crystal	case	method	remark	barrier to hop into a neighbouring Ti vacancy [eV]
K at an Ti site in a-TiN	mean over sites	PBEsol on r²SCAN geometries	not checked against measurements; a learned potential made the glass; some hops end in hardly any well; sites were chosen for an easy hop of the host's atom	0.63